Calculated properties

[ωB97M-V//r2SCAN+rVV10] amorphous SiO2 surface bearing 4.1 OH groups per nm², hexafluoroacetylacetone (enol) adsorbed, in-plane cell area 1.45 nm² (remark: not checked against measurements; one patch of a glass that a learned potential made; the slab has a lower form): molecular adsorption energy (negative if bound) = -0.91 eV
[PBEsol] polar orthorhombic ZrO2 containing Si on 12.5% of the cation sites in a planar arrangement, adjacent cation planes normal to the a axis being filled in turn, Zr28Si4O64 supercell, cell shape and volume relaxed to zero stress (remark: not checked against measurements): mean high-frequency relative permittivity = 5.35